First-principles data

| crystal | space group | system | experiment | functional | remark | result |
|---|---|---|---|---|---|---|
| MnO2 | Pbcn | - | MnO2 (phase not stated): refractive index = 2.25 (at 589 nm) | HSE06, on the structure from r2SCAN+U, of the electrons alone, at long wavelengths | - | refractive index in HSE06 2.919; birefringence in HSE06 0.188 |
| HgVO3(01-2) | P-1 | - | - | r2SCAN | - | ionization energy 6.71 eV |
| Cu2AuVSe4 | P31 | - | - | r2SCAN | - | bulk modulus 37 GPa |
| HoScHg(112) | Pnma | - | - | r2SCAN | - | surface energy 1.33 J/m2 |
| MnCu7 | Fm-3m | - | - | phonons alone in PBEsol, with the spins held in order, at 300 K | - | phonon-limited resistivity at 300 K 8.49 μΩ cm; phonon-limited mean free path of electrons at 300 K 15.5 nm |
| Zr3Ta2Ge3(10-11) | P63/mcm | - | - | r2SCAN | - | work function 3.58 eV |
| Li2O2 (dilithium peroxide) | P-6m2 | - | - | HSE06, on the structure from r2SCAN, of the electrons alone, at long wavelengths | - | refractive index in HSE06 1.638; birefringence in HSE06 0.293 |
| KNiF5 | P212121 | - | - | r2SCAN | - | density 3.39 g/cm³; energy above competing phases 5 meV/atom; cohesive energy 3.57 eV/atom |
| V2Mn5Co2Al3(010) | Immm | - | - | r2SCAN | - | surface energy 2.09 J/m2 |
| Ag6MgGe2O6 | P-31m | - | - | r2SCAN | - | energy of formation -1.20 eV/atom |
| Mg4TiO5 | P2/c | - | - | r2SCAN+U | the magnetic order is undecided | net moment 0.00 μB/atom |
| stibnite antimony(III) sulfide | Pnma | carriers: electrons | - | HSE06 with spin-orbit coupling where it matters, over all directions | - | mean electron mass 0.48 m_e |
| SbOF (antimony(III) oxide fluoride) | P4/nmm | - | - | Meep, on r2SCAN+rVV10 with the gap of HSE06 | - | wire-grid extinction ratio at 193 nm 28.4 dB; wire-grid transmittance at 193 nm 28 % |
| chalcopyrite LiInTe2 | I-42d | - | band gap = 1.46 eV (chalcopyrite) | rev-vdW-DF2 | - | calculated band gap 1.34 eV |
| BSe (boron monoselenide) | R-3m | - | - | HSE06 | - | calculated least direct gap 3.92 eV |
| Lu2Co3Ni | P4332 | - | - | r2SCAN | - | bulk modulus 127 GPa |
| In3Br4 | Pm-3m | non-spin-polarized | - | r2SCAN+rVV10 | - | energy of formation -0.67 eV/atom |
| ScSnS3 | R-3 | - | - | r2SCAN | - | energy of formation -1.27 eV/atom |
| Be5Al6O14 | P1 | - | - | r2SCAN | - | net moment 0.00 μB/atom |
| Sc3SeS3 | Cc | - | - | r2SCAN, from the Fermi surface | - | mean plasma frequency 3.02 eV |
| HgCd2Pt3Te6Cl6 | P-31m | - | - | r2SCAN+rVV10 | - | net moment 0.00 μB/atom |
| Cs2Co3NbS4 | C222 | - | - | r2SCAN | the magnetic order is undecided | largest atomic moment 1.83 μB; magnetisation 0.00 T; size of the spin polarisation at Fermi level 0.00 %; lead of parallel spins over the best other order -1 meV per magnetic atom |
| LiTi3S4 | P-3m1 | start: r²SCAN | - | G0W0@r2SCAN | - | lifetime of electrons at 2 eV by G0W0 2.0 fs; inelastic mean free path of electrons at 2 eV by G0W0 0.3 nm; lifetime of holes at 2 eV by G0W0 5.8 fs; inelastic mean free path of holes at 2 eV by G0W0 2.1 nm; inelastic mean free path of electrons at 5 eV by G0W0 0.7 nm |
| Pt4AgIn5 | P3m1 | - | - | r2SCAN, with independent particles | - | film's extinction coefficient k at 193 nm 1.73; film's refractive index n at 193 nm 1.57; thickness for an optical density of 3 at 193 nm 63 nm |